DFT results

Formula & Space group & Method & Enthalpy of mixing ΔH_mix from the P4/mmm end members LiSr2CuO4 and LiBa2CuO4 [meV atom⁻¹] \\
\hline
LiBaSrCuO4 & Pmmm & RPA@r2SCAN & 14.76 \\